Q: What does RPBE give for an individual Mo adatom on Ir(111) in the presence of 0.25 ML of coadsorbed S (remark: the same calculation in r2SCAN+rVV10 missed its lab check on metal adatoms; the adatom is metastable, as it's lower once it enters or rearranges the surface; the added element's arrangement is assumed)?
A: The adsorption energy relative to the free atom (negative = bound) is -4.287 eV.

Q: What does rev-vdW-DF2 give for a single Pd adatom on monolayer 1T-ZrS2 (remark: the same calculation in r2SCAN+rVV10 missed its lab check on metal adatoms)?
A: The adsorption energy relative to the free atom (negative = bound) is -3.668 eV.

Task: estimate the r2SCAN+rVV10 result for a single Ni atom adsorbed on the Cu(110) surface at a biaxial tensile strain of 1.5% (remark: this method missed its lab check on metal adatoms; the adatom is metastable, as it's lower once it enters or rearranges the surface).
Answer: adsorption energy relative to the free atom (negative = bound) -3.817 eV

Task: estimate the RPBE result for a single W adatom on Al(111) with Si in a quarter of its top layer (remark: the same calculation in r2SCAN+rVV10 missed its lab check on metal adatoms; the adatom is metastable, as it's lower once it enters or rearranges the surface; the added element's arrangement is assumed).
Answer: adsorption energy relative to the free atom (negative = bound) -5.066 eV

Task: estimate the r2SCAN+rVV10 result for a single In adatom on Rh(110) (remark: this method missed its lab check on metal adatoms; the slab's magnetism may be an artefact).
Answer: adsorption energy relative to the free atom (negative = bound) -4.286 eV

Task: estimate the DFT (PBEsol) result for a single Al atom adsorbed on the Mo(110) surface at a biaxial tensile strain of 3% (remark: the same calculation in r2SCAN+rVV10 missed its lab check on metal adatoms).
Answer: adsorption energy relative to the free atom (negative = bound) -4.306 eV

Task: estimate the r2SCAN+rVV10 result for a single V adatom on Ru(10-10) (remark: this method missed its lab check on metal adatoms; the slab's magnetism may be an artefact).
Answer: adsorption energy relative to the free atom (negative = bound) -5.077 eV

Q: What does RPBE give for a W adatom on Ag(110) (remark: the same calculation in r2SCAN+rVV10 missed its lab check on metal adatoms; the adatom is metastable, as it's lower once it enters or rearranges the surface)?
A: The adsorption energy relative to the free atom (negative = bound) is -2.522 eV.